DFT results

Formula & Symmetry & System & Theory & Remark & Result \\
\hline
InGaZnO4 & P2/m & Rh on Ga's site, with its cations ordered, net spin 2 μB at charge 0 and 1 μB at charge -1 & HSE06 & - & mass-weighted atomic displacement between the relaxed 0 and -1 charge states 3.70 amu^½ Å; maximum atomic displacement between charge states 0 and -1 0.23 Å \\
beta-Si3N4 & P63/m & interstitial Pt, net spin 0 μB at charge +2 and 1 μB at charge +1 & DD-r²SCAN & the spin is unsure & mass-weighted atomic displacement between the relaxed +2 and +1 charge states 1.66 amu^½ Å; maximum atomic displacement between charge states +2 and +1 0.18 Å \\
wurtzite GaN & P6$_3$mc, hexagonal & substitutional rhodium on the gallium site, spin-polarized, total moment 1 μB at charge state +1 and 2 μB at charge state 0 & HSE06 & - & mass-weighted atomic displacement between the relaxed +1 and 0 charge states 1.44 amu^½ Å; maximum atomic displacement between charge states +1 and 0 0.15 Å \\
zincblende SiGe & - & vacancy–antimony defect pair (v$_\text{Ge}$–Sb$_\text{Si}$), chemically ordered alloy, total spin moment of 0 μ_B in the -1 charge state and 1 μ_B in the -2 charge state & r²SCAN & it has rearranged away from the named sites; the same atoms are lower as another defect & mass-weighted atomic displacement between the relaxed -1 and -2 charge states 9.00 amu^½ Å; maximum atomic displacement between charge states -1 and -2 0.61 Å \\
CuAu-I ordered InGaAs$_2$ & P$\bar{4}$m2, tetragonal & substitutional niobium on the gallium site, spin-polarized, total moment 1 μB at charge state +1 and 2 μB at charge state 0 & HSE06 & - & mass-weighted atomic displacement between the relaxed +1 and 0 charge states 1.43 amu^½ Å; maximum atomic displacement between charge states +1 and 0 0.05 Å \\
alpha-quartz SiO2 & P3221 & Ga on Si's site next to interstitial H, net spin 1 μB at charge +1 and 0 μB at charge 0 & HSE06 & - & mass-weighted atomic displacement between the relaxed +1 and 0 charge states 2.22 amu^½ Å; maximum atomic displacement between charge states +1 and 0 0.18 Å \\
4H-SiC & - & substitutional platinum on the silicon site, Si_h site, net magnetic moment 2 μB when the charge is 0 and 3 μB when it is -1 & r²SCAN & the spin is unsure & mass-weighted atomic displacement between the relaxed 0 and -1 charge states 0.66 amu^½ Å; maximum atomic displacement between charge states 0 and -1 0.06 Å \\
nitrogen vacancy near the Si$_3$N$_4$/Si(001) interface & - & within a-Si$_3$N$_4$, 1.6 Å beyond interface 2, first shell of 3 Si & HSE06 & one site in one model; one charge is only metastable; the glass itself may hold the carrier; this method missed its lab check; includes rebonding & ΔQ between the relaxed geometries of charge states +1 and -1 8.0 amu^½ Å \\
diamond-cubic Ge & Fd$\bar{3}$m, cubic & hydrogen–carbon defect pair (H$_\text{i}$–C$_\text{Ge}$), net magnetization 1 μB (q = 0), 0 μB (q = -1), metastable geometry for q = -1 & HSE06 & - & mass-weighted atomic displacement between the relaxed 0 and -1 charge states 3.62 amu^½ Å; maximum atomic displacement between charge states 0 and -1 0.30 Å \\
Si-I & - & carbon–vacancy pair (v$_\text{Si}$–C$_\text{Si}$), spin-polarized, total moment 0 μB at charge state 0 and 1 μB at charge state -1 & HSE06 & the spin is unsure; may be a broken-symmetry spin state & mass-weighted atomic displacement between the relaxed 0 and -1 charge states 0.90 amu^½ Å; maximum atomic displacement between charge states 0 and -1 0.08 Å \\
m-ZrO$_2$ & - & substitutional rhodium on the zirconium site, spin-polarized, total moment 2 μB at charge state +1 and 1 μB at charge state 0 & HISS & - & mass-weighted atomic displacement between the relaxed +1 and 0 charge states 2.47 amu^½ Å; maximum atomic displacement between charge states +1 and 0 0.24 Å \\
monoclinic HfO$_2$ & P2$_1$/c, monoclinic & tantalum interstitial, spin-polarized, total moment 0 μB at charge state +5 and 1 μB at charge state +4 & DD-r²SCAN & the same atoms are lower as another defect; an unsure charge correction & mass-weighted atomic displacement between the relaxed +5 and +4 charge states 2.13 amu^½ Å; maximum atomic displacement between charge states +5 and +4 0.10 Å \\
oxygen vacancy (V_O) close to the interface between amorphous Al$_2$O$_3$ and amorphous InGaZnO$_4$ & - & within a-Al$_2$O$_3$, 4.2 Å beyond interface 2, first shell of 3 Al & HSE06 & one site in one model; one charge is only metastable; not converged with the cell's size; a lower structure may be missing; this method missed its lab check; includes rebonding & ΔQ between the relaxed geometries of charge states +2 and 0 17.9 amu^½ Å \\
silicon dangling bond with two N neighbors and one O neighbor, near the interface between Si(001) and Si$_4$O$_5$N$_2$ & - & a-Si$_4$O$_5$N$_2$ side of interface 1, d = 1.9 Å & HSE06 & one site in one model; this method missed its lab check; includes rebonding & ΔQ between the relaxed geometries of charge states +1 and 0 5.2 amu^½ Å \\
beta-Ga2O3 & C2/m & C on O's site, on the O site with 3 Ga neighbours at a mean 1.91 Å, net spin 1 μB at charge +3 and 0 μB at charge +2, in a metastable form at charge +2 & r²SCAN & it has rearranged away from the named sites; one charge is never the lowest (negative U) & mass-weighted atomic displacement between the relaxed +3 and +2 charge states 4.17 amu^½ Å; maximum atomic displacement between charge states +3 and +2 0.32 Å \\
zincblende InP & - & substitutional oxygen on the phosphorus site, spin-polarized, total moment 0 μB at charge state +1 and 1 μB at charge state 0 & DD-r²SCAN & - & mass-weighted atomic displacement between the relaxed +1 and 0 charge states 1.35 amu^½ Å; maximum atomic displacement between charge states +1 and 0 0.05 Å \\
wurtzite AlN & - & nitrogen-on-aluminum antisite, net magnetization 0 μB (q = 0), 1 μB (q = -1), metastable geometry for q = -1 & HSE06 & - & mass-weighted atomic displacement between the relaxed 0 and -1 charge states 3.52 amu^½ Å; maximum atomic displacement between charge states 0 and -1 0.57 Å \\
O vacancy near the interface of orthorhombic Hf$_{0.5}$Zr$_{0.5}$O$_2$(100) on amorphous SiO$_2$ & - & within a-SiO$_2$, 2.1 Å beyond interface 2, first shell of 2 Si & HSE06 & one site in one model; not converged with the cell's size; this method missed its lab check; includes rebonding & ΔQ between the relaxed geometries of charge states +2 and 0 20.1 amu^½ Å \\
interstitial H near the interface of SiO2 on the polar faces of 4H-SiC & - & 1.6 Å into the amorphous SiO2 from interface 1, the Si face, (0001), of 4H-SiC against SiO2, bonded to 1 O at charge +1, bonded to 1 Si at charge -1 & HSE06 & one site in one model; a metastable level; the H stays a proton, with its electrons on the stack's own atoms; its depth differs with its charge; this method missed its lab check; includes rebonding & ΔQ between the relaxed geometries of charge states 0 and -1 5.9 amu^½ Å \\
bixbyite In2O3 & Ia-3 & Cr on In's site, on the In site with 6 O neighbours at a mean 2.19 Å, net spin 2 μB at charge +1 and 3 μB at charge 0, in a metastable form at charge 0 & DD-r²SCAN & - & mass-weighted atomic displacement between the relaxed +1 and 0 charge states 1.92 amu^½ Å; maximum atomic displacement between charge states +1 and 0 0.19 Å \\
hexagonal La$_2$O$_3$ & P$\bar{3}$m1, trigonal & substitutional yttrium on the lanthanum site, spin-polarized, total moment 1 μB at charge state +1 and 0 μB at charge state 0 & DD-r²SCAN & - & mass-weighted atomic displacement between the relaxed +1 and 0 charge states 3.74 amu^½ Å; maximum atomic displacement between charge states +1 and 0 0.17 Å \\